First-principles data

Within HSE06, AgBrSSr (space group P4/nmm, no. 129) is found to have a cell parameter a of 5.090 Å, a c-axis length of 8.081 Å, a volumetric mass density of 4.877 g/cm^3, a mean nearest-neighbor separation of 2.871 Å and an average bond length from S to its 4 closest atoms of 2.663 Å.

Within r²SCAN+rVV10, the point defect Zn(Bi) in rhombohedral Bi2Se3 (space group R-3m, no. 166) (substitution level 1/14) is found to have a cell parameter a of 4.119 Å, a c-axis length of 29.23 Å, a mean distance between the dopant and its 6 nearest neighbours of 3.108 Å and a relative change in volume per atom of -1.401 %.